Computed values

With HSE06 on r2SCAN+rVV10 geometries, we obtain for HfO<sub>2</sub> (Pbcn, SG 60) with tin at 12.5% of cation sites (fully relaxed, single Hf<sub>28</sub>Sn<sub>4</sub>O<sub>64</sub> SQS) (remark: not checked against measurements) a theoretical electronic band gap (counting any defect levels) of 5.9 eV.
With HSE06 on r2SCAN+rVV10 geometries, we obtain for a 180° wall with an (100) wall plane in the polar o-phase (Pca2_1) of HfO<sub>2</sub> (with the tetragonal pattern reversed and the polar layers in register, strained across the polar axis by 0% along a and +3% along b) (remark: not checked against measurements) a theoretical electronic band gap (of a single domain, on the supercell's k-mesh) of 6.0 eV, a theoretical electronic band gap (with the walls, on the supercell's k-mesh) of 6.0 eV, an upward shift of the valence band top from its single-domain position of -0.01 eV and a conduction-band edge shift relative to a single domain of -0.07 eV.
Calculations on Ba-substituted polar orthorhombic ZrO<sub>2</sub> with Ba on 3.12% of cation sites and 1.56% of the O sites vacant to compensate it (Zr<sub>31</sub>BaO<sub>63</sub> SQS supercell, one configuration, matched to the polar phase's (111) plane at +2% biaxial strain, own lowest-energy orientation) with HSE06 on r2SCAN+rVV10 geometries (remark: not checked against measurements) yield a theoretical electronic band gap (counting any defect levels) of 5.3 eV.
Calculations on a stack of MoSe2, MoSe2 and WSe2 (bottom to top) in AbA BcB CbC stacking (stacking sequence read from the bottom up, capital letters denote anions, lattice-matched by strain) with DFT (LDA) (remark: not checked against measurements) yield a theoretical electronic band gap of 0.9 eV.
With DFT-r2SCAN, we obtain for O-deficient, K-doped monoclinic ZrO<sub>2</sub> (P21/c), 6.25% of cation sites holding K and 4.69% of O sites empty for charge neutrality (fully relaxed, single Zr<sub>30</sub>K<sub>2</sub>O<sub>61</sub> SQS) (remark: not checked against measurements) a theoretical electronic band gap (counting any defect levels) of 3.9 eV.
Calculations on rock salt Ga0.75Sc0.25N with In on 2.08% of the cation sites (stress-free, one quasi-random Ga35Sc12InN48 cell) with DFT (LDA) (remark: the same calculation in HSE06 missed its lab check) yield a theoretical electronic band gap (counting any defect levels) of 1.5 eV.
Calculations on a 4-layer stack of InSe in AbbA BccB CbbC AccA stacking (stacking listed bottom to top, anions in uppercase) with HSE06 on r2SCAN+rVV10 geometries (remark: not checked against measurements) yield a theoretical electronic band gap of 1.5 eV.
Calculations on wurtzite AlN co-doped with Ca (8.33% of cation sites) and Si (8.33% of cation sites) (ε = +3% (biaxial), (0001) film, Al<sub>40</sub>Ca<sub>4</sub>Si<sub>4</sub>N<sub>48</sub> SQS supercell, collective wurtzite-to-wurtzite inversion via the layered-hexagonal geometry) with HSE06 on r2SCAN+rVV10 geometries yield a theoretical electronic band gap (at the transition state) of 4.2 eV.
Calculations on Y/F co-substituted polar orthorhombic HfO<sub>2</sub>, Y at 12.5% of the cation sublattice and F at 6.25% of the anion sublattice (fully relaxed, single Hf<sub>28</sub>Y<sub>4</sub>O<sub>60</sub>F<sub>4</sub> SQS) with DFT-HSE06 (remark: not checked against measurements) yield a theoretical electronic band gap (counting any defect levels) of 6.1 eV.
Calculations on layered-hexagonal ZnO with zero layer buckling imposed (film constrained in plane to the (0001) net of the wurtzite phase, equibiaxial strain +1%) with HSE06 on r2SCAN+rVV10 geometries (remark: this method missed its lab check) yield a theoretical electronic band gap of 2.9 eV.
Calculations on cation-anion co-doped Hf<sub>0.5</sub>Zr<sub>0.5</sub>O<sub>2</sub> (La on 6.25% of metal sites, F on 3.12% of anion sites) in the antipolar orthorhombic Pbca phase (fully relaxed, single Hf<sub>15</sub>Zr<sub>15</sub>La<sub>2</sub>O<sub>62</sub>F<sub>2</sub> SQS) with HSE06 on r2SCAN+rVV10 geometries (remark: not checked against measurements) yield a theoretical electronic band gap (counting any defect levels) of 5.5 eV.
With HSE06 on r2SCAN+rVV10 geometries, we obtain for polar orthorhombic (Pca21) Hf0.5Zr0.5O2 with Gd on 6.25% of the cation sites and compensating vacancies on 1.56% of the O sites ((001) film at +1% biaxial strain, one quasi-random Hf15Zr15Gd2O63 cell, lowest unconstrained path found for polarization reversal in 32 formula units) (remark: the saddle is unconfirmed; 4f levels left out) a theoretical electronic band gap (at the transition state) of 5.1 eV.
With HSE06 on r2SCAN+rVV10 geometries, we obtain for wurtzite ZnO with Cd on 16.7% of the cation sites (stress-free, one quasi-random Zn40Cd8O48 cell, uniform polarization reversal through the layered hexagonal structure) a theoretical electronic band gap (at the transition state) of 2.3 eV.
Calculations on Si-doped t-ZrO<sub>2</sub> (P42/nmc) at 12.5% of cation sites, with dopants filling successive neighbouring cation planes perpendicular to the polar-phase c axis (no applied stress or strain, modeled with a Zr<sub>28</sub>Si<sub>4</sub>O<sub>64</sub> cell) with DFT-HSE06 (remark: not checked against measurements; the tetragonal cell is distorted, and is tetragonal only on average) yield a theoretical electronic band gap (counting any defect levels) of 5.7 eV.
With HSE06 on r2SCAN+rVV10 geometries, we obtain for a parallel bilayer of PtSe2 on HfS2 in AbC BcA stacking (sites lettered from the bottom, anions in capitals, strained to a common lattice) (remark: not checked against measurements) a theoretical electronic band gap of 1.1 eV.
With DFT-PBEsol, we obtain for layer-ordered wurtzite AlN with Sc on 33.3% of cation sites, all in every second (0001) cation layer (no applied stress or strain, modeled with an Al<sub>32</sub>Sc<sub>16</sub>N<sub>48</sub> cell) (remark: the same calculation in HSE06 missed its lab check) a theoretical electronic band gap (counting any defect levels) of 3.5 eV.
Calculations on Pca2_1 HfO<sub>2</sub>:(Gd,Sc) with 6.25% Gd and 6.25% Sc on the cation sublattice and 3.12% charge-compensating V_O on the O sublattice (at zero stress, one Hf<sub>28</sub>Gd<sub>2</sub>Sc<sub>2</sub>O<sub>62</sub> SQS realization, spatially uniform switching, roles of polar and spacer layers exchanged) with HSE06 on r2SCAN+rVV10 geometries (remark: 4f levels left out) yield a theoretical electronic band gap (at the transition state) of 5.7 eV.
With r2SCAN+rVV10, we obtain for AlN in the NaCl (B1) structure containing 8.33% ytterbium on the metal sites (fully relaxed, single Al<sub>44</sub>Yb<sub>4</sub>N<sub>48</sub> SQS) (remark: the same calculation in HSE06 missed its lab check; 4f levels left out) a theoretical electronic band gap (counting any defect levels) of 3.6 eV.
With HSE06 on r2SCAN+rVV10 geometries, we obtain for wurtzite-type AlN with yttrium substituted on 16.7% of the cation sites ((0001) film, -3% biaxial strain, one Al<sub>40</sub>Y<sub>8</sub>N<sub>48</sub> SQS, lowest-barrier unconstrained switching path found, 48 f.u.) a theoretical electronic band gap (at the transition state) of 4.1 eV.
With HSE06 on r2SCAN+rVV10 geometries, we obtain for O-deficient, Ba-doped monoclinic Hf<sub>0.5</sub>Zr<sub>0.5</sub>O<sub>2</sub> (P21/c), 3.12% of cation sites holding Ba and 1.56% of O sites empty for charge neutrality (Zr<sub>16</sub>Hf<sub>15</sub>BaO<sub>63</sub> SQS supercell, one configuration, matched to the polar phase's (111) plane at +3% biaxial strain, own lowest-energy orientation) (remark: not checked against measurements) a theoretical electronic band gap (counting any defect levels) of 5.4 eV.
With HSE06 on r2SCAN+rVV10 geometries, we obtain for wurtzite AlN with In on 16.7% of the cation sites ((0001) film at +3% biaxial strain, one quasi-random Al40In8N48 cell, uniform polarization reversal through the layered hexagonal structure) a theoretical electronic band gap (at the transition state) of 3.5 eV.
Calculations on Pca2_1 Hf<sub>0.5</sub>Zr<sub>0.5</sub>O<sub>2</sub>:(Y,Ge) with 12.5% Y and 6.25% Ge on the cation sublattice and 3.12% charge-compensating V_O on the O sublattice (fully relaxed, single Hf<sub>13</sub>Zr<sub>13</sub>Y<sub>4</sub>Ge<sub>2</sub>O<sub>62</sub> SQS) with HSE06 on r2SCAN+rVV10 geometries (remark: not checked against measurements) yield a theoretical electronic band gap (counting any defect levels) of 5.3 eV.
With HSE06 on r2SCAN+rVV10 geometries, we obtain for O-deficient, La-doped monoclinic HfO<sub>2</sub> (P21/c), 12.5% of cation sites holding La and 3.12% of O sites empty for charge neutrality (Hf<sub>28</sub>La<sub>4</sub>O<sub>62</sub> SQS supercell, one configuration, matched to the polar phase's (001) plane at 0% biaxial strain, own lowest-energy orientation) (remark: not checked against measurements) a theoretical electronic band gap (counting any defect levels) of 5.3 eV.
With DFT (LDA), we obtain for monolayer SnS in the SnS-type structure (ε<sub>xx</sub> = ε<sub>yy</sub> = -1%, geometry optimized from a polar structure) (remark: not checked against measurements; it has no polar well) a theoretical electronic band gap of 1.1 eV.
With r2SCAN+rVV10, we obtain for Mg-substituted polar orthorhombic Hf<sub>0.5</sub>Zr<sub>0.5</sub>O<sub>2</sub> with Mg on 6.25% of cation sites and 3.12% of the O sites vacant to compensate it ((111) film, +2% biaxial strain, one Hf<sub>15</sub>Zr<sub>15</sub>Mg<sub>2</sub>O<sub>62</sub> SQS) (remark: not checked against measurements) a theoretical electronic band gap (counting any defect levels) of 4.3 eV.
With HSE06 on r2SCAN+rVV10 geometries, we obtain for wurtzite AlN with Mg on 4.17% of the cation sites and Hf on 4.17% of the cation sites (stress-free, one quasi-random Al44Mg2Hf2N48 cell) (remark: this method missed its lab check) a theoretical electronic band gap (counting any defect levels) of 5.2 eV.
With DFT-PBEsol, we obtain for layered hexagonal AlN alloyed with Zn and Mo (12.5% and 4.17% of the cation sublattice, respectively), flat layers imposed (fully relaxed, single Al<sub>40</sub>Zn<sub>6</sub>Mo<sub>2</sub>N<sub>48</sub> SQS) (remark: the same calculation in HSE06 missed its lab check; a structure has almost no gap, so the k-mesh may be too coarse) a theoretical electronic band gap (counting any defect levels) of 0.0 eV.
With r2SCAN+rVV10, we obtain for a Ruddlesden-Popper Sr<sub>2</sub>TiO<sub>4</sub> supercell (4 f.u.) in which Pb replaces 1 of the Sr atoms (stress-free, space group Cm) (remark: not checked against measurements) a theoretical electronic band gap of 1.5 eV.
With HSE06 on r2SCAN+rVV10 geometries, we obtain for La-substituted polar orthorhombic Hf<sub>0.5</sub>Zr<sub>0.5</sub>O<sub>2</sub> with La on 6.25% of cation sites and 1.56% of the O sites vacant to compensate it ((001) film, +2% biaxial strain, one Hf<sub>15</sub>Zr<sub>15</sub>La<sub>2</sub>O<sub>63</sub> SQS, lowest-barrier unconstrained switching path found, 32 f.u.) a theoretical electronic band gap (at the transition state) of 5.0 eV.
With DFT-HSE06, we obtain for polar orthorhombic ZrO<sub>2</sub> (space group Pca2_1) with 12.5% of the cations replaced by Gd and 12.5% by Ta (fully relaxed, single Zr<sub>24</sub>Gd<sub>4</sub>Ta<sub>4</sub>O<sub>64</sub> SQS) (remark: not checked against measurements; 4f levels left out) a theoretical electronic band gap (counting any defect levels) of 5.2 eV.
With HSE06 on r2SCAN+rVV10 geometries, we obtain for P42/nmc tetragonal ZrO<sub>2</sub>, Bi on 18.8% of cation sites, compensating O vacancies on 4.69% of O sites (fully relaxed, single Zr<sub>26</sub>Bi<sub>6</sub>O<sub>61</sub> SQS) (remark: not checked against measurements) a theoretical electronic band gap (counting any defect levels) of 4.1 eV.
Calculations on polar orthorhombic (Pca21) ZrO2 with In on 6.25% of the cation sites and compensating vacancies on 1.56% of the O sites ((111) film at -2% biaxial strain, one quasi-random Zr30In2O63 cell) with HSE06 on r2SCAN+rVV10 geometries (remark: not checked against measurements) yield a theoretical electronic band gap (counting any defect levels) of 5.0 eV.